First-principles data

formula	case	method	remark	core-electron binding energy shift ΔCEBE of O 1s from the O mean in the defect-free film [eV]
underdense amorphous InGaZnO4 of density 5.24 g/cm³	O atom (neighbours Ga at 1.91 Å (which has 4 O), In at 2.18 Å (5 O), In at 2.22 Å (6 O), In at 2.23 Å (6 O)), defect-free, melt-quenched sample 8	LAK ΔSCF on r2SCAN geometries	not checked against measurements; a learned potential made the glass	0.48